Computed values

amorphous InGaZnO4 (cooled at 3 K/ps), In atom (neighbours O at 2.07, 2.13, 2.19, 2.22, 2.25 and 2.36 Å; nearest metal Ga at 3.17 Å; 2.63 Å from the defect) at interstitial H (charge +1; as a hydroxyl; nearest metals Zn at 2.4 Å, In at 2.6 Å, In at 2.7 Å, In at 2.8 Å and In at 2.8 Å) by DFT-r2SCAN (remark: such values missed their lab check, which had only other elements; a learned potential made the glass; the sign means little, as η is near 1) -> indium-115 quadrupolar coupling C_Q -213 MHz, ηQ 0.93